First-principles data

CaAg2Ge2 [I4/mmm], +1.5% isotropic strain within the (001) plane by AM05 -> calculated band gap 0.00 eV
SnTe3 [P4/nmm], P21/m starting geometry by vdW-DF-cx -> calculated band gap 0.00 eV
MgLa2O4 [Cmce] by HSE06 -> calculated band gap 4.89 eV
Hf3Sb4 [I4/mmm] by LAK -> calculated band gap 0.00 eV